First-principles data

Q: What does transition-state theory on rev-vdW-DF2//r2SCAN+rVV10 give for the reaction O-SiHCl2* + NH2 → O-SiCl2* + NH3 (hydrogen abstraction by a radical; following O-H* + SiHCl3 → O-SiHCl2* + HCl; the grafted Si is bonded to one O of the surface) on SiO2(101) (α-cristobalite, 4.9 single silanols/nm²) (1.63 nm² cell) (remark: not checked against measurements; depends by tenths of an eV on whether the radical is hydrogen-bonded; depends on whether the radical takes a hydrogen bond)?
A: The log10 of the barrier-crossing rate in s⁻¹ per vacant site from the gas phase at 100 °C and 1 Torr is 4.6, the log10 of the barrier-crossing rate in s⁻¹ per vacant site from the gas phase at 200 °C and 1 Torr is 4.5, the log10 of the barrier-crossing rate in s⁻¹ per vacant site from the gas phase at 300 °C and 1 Torr is 4.4 and the log10 of the barrier-crossing rate in s⁻¹ per vacant site from the gas phase at 400 °C and 1 Torr is 4.4.

Q: What does transition-state theory on ωB97M-V//r2SCAN+rVV10 with a CCSD(T) cluster correction give for the etch step (*Si)2(*SiH)SiF + HCl(g) → (*Si)2SiClF + *SiH2 (HCl breaking the Si-Si dimer bond) on Si(100)-(2×1), with one H on each dimer atom (1.18 nm² cell) (remark: r2SCAN+rVV10 missed its lab check on barriers)?
A: The log10 r (r in s⁻¹ per free site) from the gas phase at 1 Torr, 25 °C is -20.3, the log10 r (r in s⁻¹ per free site) from the gas phase at 1 Torr, 250 °C is -10.3, the log10 r (r in s⁻¹ per free site) from the gas phase at 1 Torr, 600 °C is -4.8, the log10 of the rate constant (s⁻¹) from the adsorbed state at 25 °C is -14.4 and the log10 of the rate constant (s⁻¹) from the adsorbed state at 250 °C is -3.0.